{"compound": "α-AlF3(01-12) at its sixfold site", "system": "reaction Al* + 3 F* + 2 CH3CN(g) → Al vacancy + AlF3(CH3CN)2(g) at a top Al atom (originally bonded to 6 F), 1.92 nm² cell", "method": "ωB97M-V//r2SCAN+rVV10", "remark": "not checked against measurements", "ΔE_overall per atom removed [eV]": 3.70}
{"compound": "W", "space_group": "Im-3m", "system": "free-standing 4.94 nm thick (110) film, 22 atomic layers, 300 K, current along [1-1-1], by projection on atomic spheres", "method": "r²SCAN", "fraction of the ballistic conductance carried by surface states (more than 75% of their weight within 5 Å of the surface) [%]": 13}
{"compound": "Pca21 ZrO₂ with N replacing 3.12% of the anions and H replacing 3.12% of the anions", "system": "uniform switching with interconversion of polar and spacer layers, Zr₃₂O₆₀N₂H₂ supercell, no external stress", "method": "r2SCAN+rVV10", "remark": "this method missed its lab check; real films switch at far lower fields", "forward-switching intrinsic Ec, from the steepest gradient of the energy–polarization path [MV/cm]": 9.7, "intrinsic coercive field from the maximum slope of the switching path, backward [MV/cm]": 4.7}
{"compound": "diamond(111), with one H on each top C atom", "system": "band of the C-H stretch of CH bonded to three C (5 modes per cell) at the reacting site before the step C-H* + Hf(NMe2)4 → C-Hf(NMe2)3* + HNMe2, 0.9 nm² cell", "method": "PBEsol", "avg. bond length (stretching bonds) [Å]": 1.116}
{"compound": "hafnium oxide (HfO₂)", "space_group": "Pca2₁", "system": "nearest-neighbor Ti_Hf–Oᵢ pair, charge 0, at a 3-fold site of O, C1 symmetry, local vibrational mode: the only one, mainly a stretch of O-O", "method": "PBEsol at r2SCAN's lattice", "remark": "its lab check passed, but had no case like this; the structure may be metastable in r2SCAN", "harmonic vibrational frequency [cm-1]": 927}
{"compound": "amorphous In-Ga-Zn oxide (In:Ga:Zn = 4:1:1)", "system": "O atom (bonded to 2 In and 1 Ga; 3.36 Å from the defect) at an O vacancy (charge 0; the missing O was bonded to 2 In, 1 Ga and 1 Zn; nearest metals Zn at 1.7 Å, Ga at 2.0 Å, In at 2.4 Å, In at 2.6 Å and Ga at 3.2 Å)", "method": "r²SCAN", "remark": "not checked against measurements; a learned potential made the glass; with the core hole its sign may differ", "initial-state O 1s core-level binding energy shift relative to the O average in the defect-free film [eV]": 0.15, "initial-state oxygen 1s core-electron binding energy minus that of the same atom without the defect [eV]": 0.23}
{"compound": "amorphous gallium zinc oxide with an atomic Ga:Zn ratio of 1:1", "system": "O atom (bonded to 1 Ga and 2 Zn at 1.82 to 1.94 Å) (the lower in coupling of 2 such), pristine, quenched model 5", "method": "HSE06 on r2SCAN geometries", "remark": "such values missed their lab check; a learned potential made the glass", "C_Q(¹⁷O) [MHz]": 5.22}
{"compound": "(101) surface of α-cristobalite SiO₂ with 4.9 Q³ silanols per nm²", "system": "reaction O-Ta(NMe2)4* + H2O + H2O → O-Ta(NMe2)3(OH)* + HNMe2 + H2O (co-reactant's ligand exchange; following O-H* + Ta(NMe2)5 → O-Ta(NMe2)4* + HNMe2; the grafted Ta is bonded to one O of the surface), simulation box cross-sectional area: 1.63 nm2", "method": "HSE06-D3(BJ)//r2SCAN+rVV10", "remark": "r2SCAN+rVV10 missed its lab check on barriers; a barrierless path may exist", "reaction barrier with respect to the adsorbed initial state [eV]": 0.41, "transition-state energy relative to the separated reactants [eV]": -0.77, "transition-state energy relative to the adsorbed products [eV]": 0.79, "overall barrier for reaction and desorption, taken as the largest uphill energy difference from any earlier to any later state [eV]": 1.18}
{"compound": "α-Al₂O₃(0001) bearing 15.3 bridging OH per nm² (hydroxylated)", "system": "reaction O-Zr(NMe2)3* + H2O → O-Zr(NMe2)2(OH)* + HNMe2 (co-reactant's ligand exchange; following O-H* + Zr(NMe2)4 → O-Zr(NMe2)3* + HNMe2; the grafted Zr is bonded to one O and two OH of the surface), simulation box cross-sectional area: 1.37 nm2", "method": "transition-state theory on r2SCAN+rVV10", "remark": "this method missed its lab check on barriers; a lower path may exist", "log k (k in s⁻¹) for crossing the barrier from an intermediate, 100 °C": 6.5, "log k (k in s⁻¹) for crossing the barrier from an intermediate, 200 °C": 7.6, "log k (k in s⁻¹) for crossing the barrier from an intermediate, 300 °C": 8.3, "log k (k in s⁻¹) for crossing the barrier from an intermediate, 400 °C": 8.8}
{"compound": "tantalum (Ta)", "space_group": "Im3̄m", "system": "point defect Nᵢ, in 1 bar NH₃ + 1 bar H₂, provided no compound precipitates", "method": "PBEsol on rescaled r2SCAN geometries", "remark": "the same calculation in r2SCAN missed its lab check on heats of solution; beyond the dilute limit, so only a formal value", "log10 of the nitrogen solubility (atoms per host atom) at 100 °C": 26.7, "log10 of the nitrogen solubility (atoms per host atom) at 400 °C": 15.5, "log10 of the nitrogen solubility (atoms per host atom) at 800 °C": 10.6}
{"compound": "Hf₂Si₂O₅N₂ (amorphous)", "system": "reaction Hf-O + HCl → Hf-Cl + H-O of one molecule with one Hf-O bond, at one 2.04 Å bond picked for a low transition state, with the attacked Hf bonded to 2 N and 3 O, and the leaving O to 3 Hf at angles of 100° and 143° to the bond, in the product", "method": "r2SCAN+rVV10", "remark": "a learned potential made the glass; the molecule splits at another bond first; the attacked bond doesn't fully break", "Hf–O distance (attacked atom to leaving atom) [Å]": 2.24, "Hf–Cl distance (attacked atom to the molecule's Cl) [Å]": 2.53, "internuclear distance r from the transferred H to the Cl of the attacking molecule [Å]": 2.42, "O···H distance (leaving atom to transferred atom) [Å]": 0.98}
{"compound": "pristine GaAs(110) surface", "system": "reaction MeOH → OMe* + H* (dissociative adsorption), slab model with a 1.35 nm² lateral cell", "method": "rev-vdW-DF2//r2SCAN+rVV10", "remark": "not checked against measurements", "adsorption energy prior to reaction, negative for binding [eV]": -0.83, "E(product) − E(separated reactants) [eV]": 0.04, "energy change from the separated reactants to the product, at the best site located [eV]": -0.39}
{"compound": "transition state in the aqueous cleavage of the Si-Si bond of Si(SiH3)(OH)2-SiH3 (a cluster model of silicon) by HF", "system": "no further explicit waters, etchant at 1 mol/L, direct path with no adduct; at this point: Si-F forms, Si-Si breaks and H transfer", "method": "B3LYP-D4/C-PCM", "internuclear distance of the scissile Si–Si bond to the leaving group [Å]": 2.654, "imaginary-mode frequency νi (magnitude) [cm-1]": 1116, "incipient Si–F bond length [Å]": 2.414, "∠(incoming group···central atom–leaving group) [deg]": 73}
{"compound": "interstitial O near the interface of amorphous Al2O3 on amorphous SiO2", "system": "5.5 Å into the amorphous Al2O3 from interface 2, bonded to 1 O at charge +2, bonded to 2 Al at charge -2", "method": "HISS", "remark": "one site in one model; the glass itself may hold the carrier; includes a wider rearrangement of the stack; not converged with the cell's size; an unsure charge correction; the same calculation in HSE06 missed its lab check", "+2/+1 trap level above the valence band edge of amorphous Al₂O₃ [eV]": 0.78}
{"compound": "O migration along the Σ5 (210)[001] symmetric tilt grain boundary in fcc Au", "method": "PBEsol", "remark": "the same calculation in r2SCAN missed its lab check", "Em of interstitial O along [001] [eV]": 0.25, "Em of interstitial O along [12̄0] [eV]": 0.32}
{"compound": "gaseous Mn(SiH3)(CO)5", "system": "name: pentacarbonyl(silyl)manganese", "method": "binary-encounter-Bethe (BEB) theory on Hartree-Fock orbitals with an ωB97M-V threshold", "remark": "not checked against measurements; its ionization threshold is unsure", "electron-impact ionization rate constant (Maxwellian EEDF, Te = 2 eV) [m³/s]": 4.3e-16, "electron-impact ionization rate constant (Maxwellian EEDF, Te = 3 eV) [m³/s]": 3.1e-15, "electron-impact ionization rate constant (Maxwellian EEDF, Te = 5 eV) [m³/s]": 2e-14, "electron-impact ionization rate constant (Maxwellian EEDF, Te = 10 eV) [m³/s]": 1.1e-13}
{"compound": "germanium interstitial in amorphous WSi₂", "system": "largest interstitial voids as initial sites, relaxed, arithmetic mean over sites", "method": "r²SCAN", "remark": "not checked against measurements; a learned potential made the glass", "E_sol (ref. bulk Ge) [eV]": 1.20}
{"compound": "cubic yttrium oxide", "system": "point defect Coᵢ", "method": "HSE06", "remark": "a lower state may be missing; less sure for a partly filled d or f shell; a charge may not be stable; the carriers may be the host's own; the host's gap may be too narrow; this method missed its lab check", "(+4/+3) level relative to the valence band maximum [eV]": 0.07, "(+4/+3) level's depth below the conduction band minimum [eV]": 5.59, "(−1/−2) level relative to the valence band maximum [eV]": 5.52, "(−1/−2) level's depth below the conduction band minimum [eV]": 0.14}
{"compound": "OH⁻-induced Si–C bond scission in Si(OH)₃–CH₃ (low-k OSG cluster model) in aqueous solution", "system": "4 additional explicit water molecules, 1 M etchant, associative mechanism", "method": "DLPNO-CCSD(T)/CBS//B3LYP-D4 plus ωB97M-V/SMD solvation", "remark": "this method missed its lab check; the change with temperature is unreliable; B3LYP-D4 and ωB97M-V disagree, so the saddle may be misplaced", "per-bond log10 TST rate (rate in s⁻¹) for 1 M etchant at T = 80 °C": -7.3}
{"compound": "tantalum nitride (TaN)", "space_group": "P6̄2m", "system": "vacancy-mediated migration of rhodium, substitutional on the Ta site, paired with V_Ta", "method": "PBEsol on r2SCAN geometries", "remark": "not checked against measurements; activation energies built on it missed their lab check", "energy barrier for migration parallel to [001] [eV]": 3.58, "upper estimate of the hopping barrier for two-dimensional migration within the (001) plane [eV]": 4.47, "upper bound on the migration barrier for three-dimensional diffusion [eV]": 4.61, "highest saddle-point energy for solute jumps, relative to the most stable solute–vacancy pair [eV]": 0.89}
{"compound": "Be-doped InAlP₂ (P-4m2, 6.25% of Al sites substituted, 6.8×10²⁰ cm⁻³)", "system": "ordered-alloy model without spin-orbit coupling, periodic arrangement of neutral dopant atoms, undoped bulk r2SCAN cell dimensions", "method": "LAK on r2SCAN geometries", "remark": "not checked against measurements", "calculated host bandgap before doping [eV]": 2.322}
{"compound": "amorphous multicomponent oxide with In, Ga and Zn cations in a mole ratio of 5:1:3", "system": "In atom (neighbours O at 2.07, 2.10, 2.12, 2.15 and 2.29 Å; nearest metal In at 3.21 Å; 3.31 Å from the defect) at an O vacancy with one H 2.4 Å away (charge 0; as H on metal; the missing O was bonded to 2 In, 1 Ga and 1 Zn; the metals nearest to the vacant site are In at 2.0 Å, In at 2.0 Å, In at 2.6 Å, In at 3.3 Å and Ga at 3.5 Å)", "method": "r²SCAN", "remark": "a learned potential made the glass; the structure isn't a minimum in HSE06; it may ionize in a larger cell; this form is never the stable one in HSE06", "site-projected s spin magnetisation (PAW sphere) [electrons]": 0.006, "l = 1 projected spin population in the atom's PAW augmentation sphere [electrons]": 0.001, "d-projected spin population within the atomic PAW sphere [electrons]": 0.000}
{"compound": "(0001) surface of β-Si₃N₄ terminated by F (6.0 nm⁻²) and NH (6.0 nm⁻²)", "system": "etch step (*N)2(*NH)SiF + HF(g) + NH3(g) → (*N)(*NH)SiF2 + *NH + NH3(g) (HF breaking the Si-N back bond (to *N), with NH3 as the proton's relay), simulation box with 1.50 nm² in-plane area", "method": "transition-state theory on r2SCAN+rVV10", "remark": "this method missed its lab check on barriers", "common logarithm of the rate coefficient in s⁻¹ for crossing the barrier from the adsorbed state at 25 °C": -8.8, "common logarithm of the rate coefficient in s⁻¹ for crossing the barrier from the adsorbed state at 250 °C": 0.1, "common logarithm of the rate coefficient in s⁻¹ for crossing the barrier from the adsorbed state at 600 °C": 4.8}
{"compound": "amorphous gallium zinc oxide with an atomic Ga:Zn ratio of 1:2", "system": "O atom (bonded to 1 Ga and 2 Zn; 3.33 Å from the defect) at an O vacancy holding one H (charge -1; as H on metal; the missing O was bonded to 4 Zn; nearest metals Zn at 1.8 Å, Zn at 1.8 Å, Zn at 2.0 Å, Zn at 2.2 Å and Ga at 3.1 Å)", "method": "HSE06 on r2SCAN geometries", "remark": "such values missed their lab check; a learned potential made the glass; it may ionize in a larger cell; metals trap two of the electrons, and in HSE06 such forms are almost never as stable as charge +1", "C_Q(¹⁷O) [MHz]": 3.11}